Simulation summary

Within PBE, NbN-gated GaN with an 8-monolayer nitride barrier (layer sequence 7×Al, 1×Ga) and In in channel monolayer 3 at strain ε = −2.4% (remark: planes in order from the GaN) is found to have a sheet density of 21.3 10¹²/cm², a minimum buckling height of the nitride planes of 0.61 Å, a two-dimensional electron gas (2DEG) depth of 5.97 Å and a subband splitting ΔE of 1.17 eV.
the TaC/AlN/GaN heterostructure at +0% strain with 12 monolayers of AlN and In in atomic layer 4 of the channel was studied in LDA (remark: planes in order from the GaN), where its sheet density equals 24.8 10¹²/cm², its mean value of the barrier height equals 2.15 eV, its minimum buckling height of the nitride planes equals 0.55 Å, its two-dimensional electron gas (2DEG) depth equals 7.44 Å and its subband splitting ΔE equals 1.01 eV.
TiN on nitride planes Al·Al·Al·Al·Al·Al·Al·Ga on GaN at −2.4% strain, In in channel plane 3 was studied in PBE (remark: planes in order from the GaN), where its sheet density equals 18.3 10¹²/cm², its mean value of the barrier height equals 1.94 eV, its minimum buckling height of the nitride planes equals 0.61 Å, its two-dimensional electron gas (2DEG) depth equals 5.99 Å and its subband splitting ΔE equals 1.16 eV.
HfN/AlN (14 ML)/GaN at −1% strain with In in channel layer 4 was studied in LDA (remark: planes in order from the GaN), where its sheet density equals 46.8 10¹²/cm², its mean value of the barrier height equals 1.35 eV, its minimum buckling height of the nitride planes equals 0.55 Å and its two-dimensional electron gas (2DEG) depth equals 7.30 Å.
Within PBEsol, Zr on nitride planes Al·Al·Al·Al·Al·Al·Ga on GaN at −1.1% strain, In in channel plane 2 (remark: planes in order from the GaN) is found to have a sheet density of 16.3 10¹²/cm², a mean value of the barrier height of 1.73 eV, a minimum buckling height of the nitride planes of 0.58 Å, a two-dimensional electron gas (2DEG) depth of 3.66 Å and a subband splitting ΔE of 0.926 eV.
Within PBE, NbC/AlN (14 ML)/GaN at −2% strain with In in channel layer 3 (remark: planes in order from the GaN) is found to have a sheet density of 25.6 10¹²/cm², a mean value of the barrier height of 2.10 eV, a minimum buckling height of the nitride planes of 0.60 Å, a two-dimensional electron gas (2DEG) depth of 5.92 Å and a subband splitting ΔE of 1.14 eV.
TiC on nitride planes Al·Al·Al·Al·Al·Al·Al·Al·Al·Al·Al·Al·Al·Ga on GaN at −0.7% strain, In in channel plane 4 was studied in PBE (remark: planes in order from the GaN), where its sheet density equals 18.2 10¹²/cm², its mean value of the barrier height equals 2.33 eV, its minimum buckling height of the nitride planes equals 0.59 Å, its two-dimensional electron gas (2DEG) depth equals 8.02 Å and its subband splitting ΔE equals 1.05 eV.
Within LDA, Hf/AlN (12 ML)/GaN at −1% strain with In in channel plane 4 (remark: planes in order from the GaN) is found to have a sheet density of 43.7 10¹²/cm², a minimum buckling height of the nitride planes of 0.55 Å, a two-dimensional electron gas (2DEG) depth of 7.35 Å and a subband splitting ΔE of 1.03 eV.
scandium on fourteen monolayers of aluminum nitride on GaN at a strain of −2.4% with indium in atomic plane 4 of the channel was studied in PBEsol (remark: planes in order from the GaN), where its sheet density equals 36.3 10¹²/cm², its mean value of the barrier height equals 1.55 eV, its minimum buckling height of the nitride planes equals 0.59 Å, its two-dimensional electron gas (2DEG) depth equals 7.76 Å and its subband splitting ΔE equals 1.12 eV.
the −2.1%-strained AlN/GaN heterojunction with eleven AlN planes, a top contact of Ti and In-containing channel plane 2 was studied in PBEsol (remark: planes in order from the GaN), where its sheet density equals 38.5 10¹²/cm², its mean value of the barrier height equals 1.49 eV, its minimum buckling height of the nitride planes equals 0.59 Å, its two-dimensional electron gas (2DEG) depth equals 3.52 Å and its subband splitting ΔE equals 1.08 eV.